{"compound": "GeSe2", "space_group": "P-3m1", "experimental value": "GeSe2 (phase not stated): formation enthalpy -93.2 kJ/mol (298.15 K)", "method": "LDA", "remark": "doubtful: it includes the strain energy of another functional's geometry", "enthalpy of formation [eV/atom]": -0.14}
{"compound": "orthorhombic Hf3NbO8", "space_group": "Cmmm, orthorhombic", "method": "PBE", "enthalpy of formation [eV/atom]": -3.10}
{"compound": "NbMo2", "space_group": "I4/mmm", "method": "revTPSS", "enthalpy of formation [eV/atom]": -0.10}
{"compound": "monoclinic potassium tetrafluoroargentate(II)", "space_group": "C2/m, monoclinic", "method": "rev-vdW-DF2", "remark": "doubtful: it includes the strain energy of another functional's geometry", "enthalpy of formation [eV/atom]": -2.12}
{"compound": "trigonal Na2LiFe6F18", "space_group": "P321, trigonal", "method": "PBE+U", "enthalpy of formation [eV/atom]": -2.73}
{"compound": "tetragonal TiRuPtSi2", "space_group": "I-4m2, tetragonal", "method": "PBE", "enthalpy of formation [eV/atom]": -0.63}
{"compound": "hexagonal mercury sulfide", "space_group": "P63mc, hexagonal", "experimental value": "HgS (P3121): formation enthalpy -58.2 kJ/mol (298 K, red form)", "method": "PET-OMat-S (machine-learned potential)", "enthalpy of formation [eV/atom]": -0.12}
{"compound": "hexagonal BaSrHf2S6", "space_group": "P-6m2, hexagonal", "method": "vdW-DF", "remark": "doubtful: it includes the strain energy of another functional's geometry", "enthalpy of formation [eV/atom]": -2.03}
{"compound": "tetragonal SrCaTi2O6", "space_group": "I-42m, tetragonal", "method": "PBEsol", "enthalpy of formation [eV/atom]": -3.24}
{"compound": "rhombohedral AgCuIn", "space_group": "R3m, rhombohedral", "method": "PBE", "enthalpy of formation [eV/atom]": 0.13}
{"compound": "IrCo3Si4", "space_group": "Pm", "method": "LDA", "remark": "doubtful: it includes the strain energy of another functional's geometry", "enthalpy of formation [eV/atom]": -0.66}
{"compound": "Lu4PtCd", "space_group": "F-43m", "method": "WC", "remark": "doubtful: it includes the strain energy of another functional's geometry", "enthalpy of formation [eV/atom]": -0.62}